| formula | space group | theory | calculated SOC-corrected band gap [eV] |
|---|---|---|---|
| Rb4NpF10 | I4/m | r2SCAN+U | 0.00 |
| Ca2YScTe4 | P2/m | HSE06 | 0.00 |
| PtO(PO4) | C2/c | HSE06 | 0.00 |
| MgPd6Sb | P4/mmm | r2SCAN | 0.00 |
| La2Pd3CuSb4 | P-4m2 | r2SCAN | 0.00 |
| Ta2MoB2 | P4/mbm | r2SCAN | 0.00 |
| La4RhPt2 | C2/m | r2SCAN | 0.00 |
| Ba2PtBiN | P4/mmm | HSE06 | 0.00 |
| Y4GeSb2Te | P2/m | HSE06 | 0.00 |
| Ra2MgPtO6 | Fm-3m | r2SCAN | 0.00 |
| Mg3TiTa3N8 | R-3m | r2SCAN | 0.00 |
| Ca3AgIn3Sn2 | P-62m | r2SCAN | 0.00 |